DFT results

optB88-vdW gives Ga4Ir2Sr3 (space group C2/m) a density of states within about 0.4 eV of the Fermi level of 0.592 states/eV per atom.
hybrid DFT (HSE06) gives the (010) surface of Hf3Pd2NiGaAl2 (space group Amm2) (18.2 Å film) a computed band gap of 0.00 eV.
MACE-MPA-0 (machine-learned potential) gives a Ga_{Au} center in AuGeAs2 (space group I-42d) (1 in 8) a substitution energy of -0.80 eV.
hybrid DFT (HSE06) predicts that a S_{Se} center (3-fold site) in AgSe3I (space group Pmna) (1 in 24) has a lattice constant a of 14.93 Å, a lattice constant b of 5.103 Å, a lattice constant c of 8.226 Å, a mean distance from the doped site to its 3 nearest neighbours of 2.369 Å and a change in volume per atom of -0.397 %.
DFT-LDA gives Zn2Au2Ni (space group C2/m) a density of states within about 0.2 eV of the Fermi level of 0.430 states/eV per atom.
PET-MAD-S 1.6 (machine-learned potential) predicts that RhCaP (space group I4_1md) has a formation energy of -1.14 eV/atom.
hybrid DFT (HSE06) predicts that Pt6Rh3CoLa2 (space group C2/m) (remark: not the ground state) has a magnetic moment of 0.22 μB/atom.
rSCAN predicts that a two-dimensional structure of bismoclite (bismuth oxychloride) (1 layer) has an electron effective mass of 0.29 m_e.
AM05 gives TaZrC (space group C2/m) (remark: doubtful: it includes the strain energy of another functional's geometry) a formation energy of -0.62 eV/atom.
DFT-LDA predicts that NbHfTe4 (space group P-3m1) has a density of states within about 0.4 eV of the Fermi level of 0.482 states/eV per atom.
DFT (r2SCAN) predicts that the (010) surface of RbVO3 (rubidium metavanadate) (space group Pbcm) (17.0 Å film) has an ionization potential of 6.47 eV.
rev-vdW-DF2 predicts that a neutral Zr-on-Ge antisite in ZrNbGe2Sb2 (space group P4mm) (24-atom cell) has a density of states within about 0.4 eV of the Fermi level of 0.415 states/eV per atom.
hybrid DFT (HSE06) predicts that AgInBaSSe2 (space group Cmcm) has a computed band gap of 0.99 eV.
DFT (PBEsol) gives the (001) surface of Pb2SnS3 (space group Immm) (18.6 Å film) (remark: doubtful) a work function of 3.86 eV.
DFT (PBEsol) predicts that Ti3WCo2 (space group P4/mmm) has a volume of 13.7 Å³/atom.
DFT (r2SCAN) predicts that a neutral Te_{i} center in Hg3Cd3S5Te (space group P3m1) (36-atom cell, from the pure elements) has a formation energy of 1.49 eV.